{"compound": "TaTiMo", "space_group": "P3m1", "method": "optB88-vdW", "atomic volume [A^3/atom]": 16.8}
{"compound": "ScAlN2", "space_group": "R3m", "system": "on the lattice of GaAlN2", "method": "GGA-PBEsol", "average nearest-neighbor distance [angstrom]": 1.870, "Sc-site bond length averaged over the 4 nearest neighbours [angstrom]": 1.977}
{"compound": "L12 ScPt3", "space_group": "Pm-3m", "system": "+4.5% uniaxial deformation along [001], cell otherwise fixed", "method": "GGA-PBE", "average DOS within approximately ±0.2 eV of the Fermi level [states/eV per atom]": 0.712, "average band velocity magnitude at E_F [10⁵ m/s]": 3.741}
{"compound": "zinc-blende ZnS", "space_group": "F-43m", "system": "biaxial ε_∥ = -3%, (001) plane", "method": "GGA-PBEsol", "transverse acoustic velocity v_T in polycrystalline form [km/s]": 2.784, "Debye temperature from elastic constants [K]": 350.4, "experiment": "unstrained ZnS (cubic, F-43m): Debye temperature = 315 K (300 K); unstrained ZnS (sphalerite, F-43m): transverse speed of sound = 2.56 km/s"}
{"compound": "Ta2Si", "space_group": "I4/mcm", "system": "+1% biaxial strain in the (110) plane", "method": "PET-OMAD-S (machine-learned potential)", "atomic volume [A^3/atom]": 16.0}
{"compound": "L12 Pd3Pb", "method": "LDA", "remark": "doubtful: the average over energy may be far from the value at the Fermi level itself, and can even change the other way", "average DOS within approximately ±0.2 eV of the Fermi level [states/eV per atom]": 0.310}
{"compound": "tetragonal TiHfCAs", "space_group": "P4/mmm", "method": "LDA", "ΔE_f [eV atom⁻¹]": -0.39}
{"compound": "Cu3Rh", "space_group": "Pm-3m", "method": "PET-OMAD-S (machine-learned potential)", "modulus of rigidity (Hill average) [GPa]": 56.68, "E_Hill [GPa]": 153.9, "frequency of the highest optical mode at Γ in the computed cell [cm^-1]": 248.1, "ΔH_mix from the Fm-3m end members Rh and Cu [meV per atom]": 62.59, "ν_H": 0.357, "polycrystalline longitudinal sound velocity [km/s]": 5.006}
{"compound": "Ru2Al3", "space_group": "I4/mmm", "system": "on the lattice of W2Al3", "method": "LDA (VWN)", "average DOS within approximately ±0.2 eV of the Fermi level [states/eV per atom]": 0.305}
{"compound": "orthorhombic TaW3", "space_group": "Cmmm", "method": "GGA-PBEsol", "remark": "without LO-TO splitting", "highest phonon wavenumber at q = 0 (without LO–TO splitting) [cm^-1]": 212}
{"compound": "rhombohedral RuIr", "space_group": "R-3m", "system": "in the RuNi lattice", "method": "GGA-PBEsol", "average DOS within approximately ±0.2 eV of the Fermi level [states/eV per atom]": 0.729, "average band velocity magnitude at E_F [10⁵ m/s]": 8.382}
{"compound": "tetragonal Ta3HfC4", "space_group": "I4/mmm", "method": "GGA-PBEsol", "B_0 [GPa]": 322}